DFT results

According to DFT-HSE06, an adatom of K on free-standing monolayer 2H-MoSe2 (remark: depends on the cell's size; not checked against measurements) has a binding energy of the free neutral atom to the sheet (positive if bound) of 1.28 eV. At the HSE06 (relaxed in HSE06) + transition-state theory with r2SCAN prefactors level, oxygen vacancy in amorphous indium–gallium–zinc oxide (In:Ga:Zn atomic ratio 1:3:2) (model 2 (168 atoms/cell)) (remark: a learned potential made the glass; not checked against measurements) shows a log10 D_eff [cm²/s] (T = 100 °C, EF = CBM, trapping at q = 0) of -27.4, a log10 D_eff [cm²/s] (T = 200 °C, EF = CBM, trapping at q = 0) of -21.8, a log10 D_eff [cm²/s] (T = 300 °C, EF = CBM, trapping at q = 0) of -18.2 and a log10 D_eff [cm²/s] (T = 400 °C, EF = CBM, trapping at q = 0) of -15.6. At the CCSD(T)//ωB97X-D3(BJ) level, the gas-phase dissociative electron attachment e⁻ + B(iPr)Cl2 → B(iPr)Cl⁻ + Cl (remark: not checked against measurements) shows an Eth (thermochemical, 0 K) of 4.41 eV. At the PBEsol on rescaled r2SCAN geometries level, a single H atom inserted into amorphous TaN (single structural model, most stable position, neighboring tantalum atoms at 1.88, 2.06 and 2.22 Å, no zero-point correction) (remark: not checked against measurements; a learned potential made the glass) shows an energy change per atom on dissolving from H2 gas into the most stable site of -0.58 eV. At the HSE06-D3//r2SCAN+rVV10 level, N2H4 adsorbed on Si(111), with one H on each top Si atom (coverage 0.87 per nm², intact) (remark: not checked against measurements) shows an adsorbate binding energy Eb (more negative = stronger binding) of -0.24 eV. At the DFT-HSE06 level, interstitial Au in monoclinic HfO2 in P21/c (in its lowest form at each charge) (remark: not checked against measurements) shows a (+3/+1) thermodynamic transition level above the valence band edge of 2.13 eV, a pressure coefficient of ε(+3/+1) − EV of -9 meV/GPa and a linear pressure coefficient of E_CBM − ε(+3/+1) of 9 meV/GPa. According to transition-state theory on r2SCAN+rVV10, the reaction SiH2Cl* + H* → SiH2* + HCl(g) (elimination from an adsorbed fragment; the group's Cl leaves with the other site's H, and its Si atom bonds to that site) at an atom of a step's edge and a top atom bonded to it (C-SiH2Cl and Si-H) on otherwise H-passivated 4H-SiC(0001) surface with bilayer-high steps (surface supercell of 2.62 nm²) (remark: not checked against measurements) has a log10[k(1100 °C)/s⁻¹], starting from the first state of the path of 4.0, a log10[k(1350 °C)/s⁻¹], starting from the first state of the path of 5.6 and a log10[k(1600 °C)/s⁻¹], starting from the first state of the path of 6.8. According to PBE0-D3(BJ)/SMD//B3LYP-D4, the reaction Si(OSiH3)3-OH + HF + HCl (aq, Si-O cleavage, SiO2 cluster model) (3 extra explicit H2O, [preassociated etchant] = 1 M, associative mechanism) (remark: this method missed its lab check) has a G(TS5, Si–O cleavage) − G(separated reactants) at 25 °C of 45.5 kJ/mol and a Gibbs free energy change from the separated reactants to the product complex at 25 °C of 7.4 kJ/mol. At the TASK on r2SCAN geometries level, B-substituted InAs (F-43m, 3.12% B occupancy on the In site, 5.6×10²⁰ cm⁻³) (non-SOC calculation, ordered array of charge-neutral dopants, undoped r2SCAN+rVV10 cell parameters) (remark: not checked against measurements) shows a shift of the valence band maximum on doping, referenced to the host atomic cores of -0.001 eV, a VBM spectral weight of 96 %, a B contribution to the valence band maximum of 0.3 %, a CBM shift upon doping, with host-core alignment of -0.152 eV, a Bloch character retained by the conduction band edge of 93 % and a B share of the CB edge of 2.8 %. At the r2SCAN+rVV10//rev-vdW-DF2 level, H2* + Cl* → HCl* + H* on Cu(111) (remark: not checked against measurements) shows a reaction energy for separately adsorbed reactants and products of 0.83 eV. According to HSE06 on r2SCAN geometries, an O atom (bonded to 4 In; 3.30 Å from the defect) at interstitial H (charge -1; as H on metal; nearest metals In at 1.9 Å, In at 1.9 Å, In at 2.6 Å, In at 2.6 Å and In at 3.8 Å) in amorphous In2O3 (remark: such values missed their lab check; a learned potential made the glass; usually not the lowest form at this charge) has a nuclear quadrupole coupling constant C_Q of ¹⁷O of 1.32 MHz. At the DFT-HSE06 level, an O vacancy with 2 neighboring O replaced by 2 N, near the a-Al2O3/a-In3GaZn2O8 interface (0.4 Å from interface 1 on the amorphous In3GaZn2O8 side) (remark: one site in one model) shows an integrated spin density in charge state 0 of 0.00 μB.